compound	space group	case	theory	remark	result
α-Ga2O3	R-3c, rhombohedral	boron interstitial (B_i), each chemical potential set to the energy per atom of the pure element	rev-vdW-DF2 with HSE06 band edges	a lower state may be missing; not checked against measurements	formation energy with the Fermi level at midgap -2.21 eV; equilibrium charge state for a mid-gap Fermi level 3 e
adsorbate-free Cu2O(111)	-	ordered monolayer of the carboxylic acid C3H6O2 (R-COOH → RCOO* + H*, R = ethyl, H* on a surface anion), molecules packed at 4.84 per nm², 3 to a cell	r²SCAN+rVV10 on rev-vdW-DF2 geometries	not checked against measurements; a non-stoichiometric surface may be more stable; not every molecule is bonded to the surface; protons moved, so the layer isn't quite the equation's product; includes a rearrangement of the surface	SAM formation energy per molecule vs the unfunctionalized surface and gas-phase precursor (negative if exothermic) -1.53 eV
symmetric [1-210] tilt GB on the (10-13) plane in hcp Re	-	-	DFT (PBEsol)	not checked against measurements	separation work 6.79 J/m2
wurtzite-type Al0.67Sc0.33N with boron substituted on 8.33% of the cation sites	-	(0001) film, +1% biaxial strain, one Al28Sc16B4N48 SQS	DFT (PBEsol)	the same calculation in r2SCAN+rVV10 missed its lab check	kt2 (electromechanical coupling) 23.8 %
SiHCl3* on Si-terminated PtSi(011) (setting with b < a < c)	-	-	detailed balance with unit sticking on rev-vdW-DF2	this method missed its lab check on binding energies	log10 of the rate constant for desorption in s⁻¹ at 200 °C 12.6; log10 of the rate constant for desorption in s⁻¹ at 300 °C 13.0; log10 of the rate constant for desorption in s⁻¹ at 400 °C 13.4
single gas-phase pair of neutral W and Pt atoms	-	sign convention: + for a positive Pt end, state: lowest found	scalar-relativistic r²SCAN	-	dipole moment at a separation of 0.45 Å -1.35 D; dipole moment at a separation of 0.5 Å -2.25 D; dipole moment at a separation of 0.6 Å -2.76 D; dipole moment at a separation of 0.7 Å -0.09 D; dipole moment at a separation of 0.8 Å -2.08 D; dipole moment at a separation of 0.9 Å -1.66 D
aqueous-phase conversion of [TiO(OH)4]²⁻ to [TiO(C3H2O4)(OH)2]²⁻ with uptake of one C3H4O4 and release of 2 H2O	-	ligand, in any protonation state: malonate	ωB97M-V/SMD//B3LYP-D4 with no outer waters	not checked against measurements, and ωB97M-V/SMD's mean absolute error on binding constants is 8.1 log units	log10 equilibrium constant (25 °C) 20.5; ΔG°_rxn(25 °C) -117.1 kJ mol⁻¹
α-quartz SiO2(0001) with 9.7 geminal OH groups per nm²	-	etch step (*O)SiF3 + CF2(g) → SiF3-CF2-*O (CF2 inserting into the Si-O back bond; once the site has reacted with 1 HF), 1.44 nm² surface cell	transition-state theory on ωB97M-V//r²SCAN+rVV10 with a CCSD(T) cluster correction	r2SCAN+rVV10 missed its lab check on barriers; a higher saddle may lie on the way	log10(rate/s⁻¹) per free site, from the gas at 1 Torr and 25 °C -25.9; log10(rate/s⁻¹) per free site, from the gas at 1 Torr and 250 °C -15.1; log10(rate/s⁻¹) per free site, from the gas at 1 Torr and 600 °C -9.2; log10 of the rate constant (s⁻¹) from the adsorbed state at 25 °C -20.4; log10 of the rate constant (s⁻¹) from the adsorbed state at 250 °C -7.6; log10 of the rate constant (s⁻¹) from the adsorbed state at 600 °C -0.9
Σ81 (778)[1-10] symmetric tilt grain boundary in bcc W	-	-	r²SCAN + Landauer transport	this method missed its lab check; may not be converged	resistance–area product (RA) 1.25 fΩ m²; mean electron reflection probability 51.4 %; conductance per area from the Landauer formula 0.4101 ×10¹⁵ S/m²
ZrNi2Al5	I4/mmm, tetragonal	geometry optimized at the r²SCAN level	PBEsol + Boltzmann transport with a constant relaxation time	the same calculation in r2SCAN missed its lab check on Hall coefficients for a constant mean free path; so anisotropic that a polycrystal's value can lie far from the mean	initial slope dρ_H/dB of the ordinary Hall resistivity for B ∥ a at 295 K (negative if electron-like) 1.61 ×10⁻¹⁰ m³/C; low-field ordinary R_H (295 K, H ∥ c) -0.168 ×10⁻¹⁰ m³/C; ordinary Hall coefficient R_0 in the weak-field limit at 295 K, averaged over directions (negative for electron-like carriers) 1.01 ×10⁻¹⁰ m³/C
Mo	Im-3m, cubic	Hf on Mo's site at the 1/2⟨111⟩ edge dislocation, b = 1/2⟨111⟩, line direction ⟨112⟩, slip plane (110), defect spacing of 7.7 Å along the line	RPBE on PBEsol geometries	the same calculation in r2SCAN missed its lab check in other metals	binding energy to the dislocation (positive = attractive) 0.79 eV
NiSi2	Fm-3m	randomly placed interstitial H atoms, 5.8 per 100 lattice sites	LDA on PBEsol geometries	-	g(E_F), electronic density of states per atom at the Fermi level 0.26 states/(eV atom)
a-InGaZnO4 cooled at a rate of 3 × 10¹² K/s	-	O atom (bonded to 2 In and 1 Ga at 1.83 to 2.12 Å), defect-free, melt-quenched sample 7	DFT (r2SCAN)	such values missed their lab check; a learned potential made the glass	¹⁷O QCC (C_Q) 5.26 MHz; quadrupolar asymmetry parameter η_Q 0.22
Al3Sc	Pm-3m	free-standing 1.02 nm thick (100) film, 5 atomic layers, both faces Al-terminated, with 6 O atoms/nm² adsorbed in an ordered layer on the top face	DFT (r2SCAN)	not checked against measurements	E_ads per O atom (vs. ½ O2, negative = exothermic, ZPE excluded) -4.01 eV
intermediate complex in the ligand exchange SnCl2 + AlH3 → SnHCl + AlH2Cl in the gas phase	-	S = 0, new bonds formed and old bonds not yet broken	PBE0-D3(BJ)//ωB97X-D3(BJ)	not checked against measurements	enthalpy relative to the separated reactants at 298 K -138.6 kJ mol⁻¹
gaseous FSO3H	-	name: fluorosulfonic acid	PBE0-D3(BJ)//ωB97X-D3(BJ)	not checked against measurements	AEA to a weakly bound anionic complex of fragments 2.21 eV; VDE (fragmented anion, loosely held together) 4.45 eV
gaseous NbF	-	name: niobium monofluoride	ωB97M-V without VV10//ωB97X-D3(BJ)	-	μ 2.87 D
ionization of [Ru(C6H5O2)(H2O)4]²⁺ in water to H⁺ and the conjugate base [Ru(C6H4O2)(H2O)4]⁺	-	ligand, in any protonation state: catecholate	r²SCAN-D4/SMD//B3LYP-D4 with no outer waters and a literature proton hydration energy	the same calculation in ωB97M-V/SMD missed its lab check; the method's mean absolute error on like measurements is 4.0 log units	dissociation constant (pKa, 25 °C) -5.2
Sn(NMe2)4 adsorbed on bare Si0.5Ge0.5(100), with buckled dimers (p(2×2))	-	coverage 0.82 per nm², reacted: split into SnC6H18N3 (on Ge and Si) and C2H6N (on Si), 1 Sn-N bond opened	RPBE-D3//r²SCAN+rVV10	the same calculation in r2SCAN+rVV10 missed its lab check; one random arrangement of the alloy; other products may be lower	energy of reactive adsorption from the gas phase, negative for exothermic adsorption -4.28 eV
loss of one H atom from adsorbed CH2CNC to the Ru(10-15) surface, leaving CHCNC* and H*	-	-	rev-vdW-DF2	not checked against measurements	energy of reaction with all species adsorbed separately -0.11 eV
the reaction O2* → 2 O* on Si-terminated NbSi2(10-12)	-	-	rev-vdW-DF2	not checked against measurements; the surface itself rearranges	energy of reaction with all species adsorbed separately -5.13 eV
aqueous conversion of [Te(OH)3(H2O)2]⁺ (distorted square pyramidal, singlet) to [Te(OH)3(H2O)]⁺ (seesaw, singlet)	-	mass-balanced with liquid-phase water	LC-ωPBE-D3(BJ)/SMD//B3LYP-D4 with no outer waters	not checked against measurements	standard free energy change ΔG° at 25 °C -4.3 kJ mol⁻¹
Al	Fm-3m, cubic	randomly placed P atoms on Al sites, 5.8 defects per 100 lattice sites	r²SCAN on PBEsol geometries	-	approximate relative contribution of aluminum to the PDOS at E_F 89 %; approximate relative contribution of phosphorus to the PDOS at E_F 11 %
aluminum and tantalum co-doped ZrO2, monoclinic P21/c polymorph, 3.12% and 3.12% of cation sites respectively	-	0 GPa, Zr30AlTaO64 quasirandom supercell, single configuration	DFT (LDA)	not checked against measurements	smallest of the three pseudocubic lattice parameters 5.070 Å; middle pseudocubic lattice parameter 5.154 Å; maximum pseudocubic lattice parameter 5.239 Å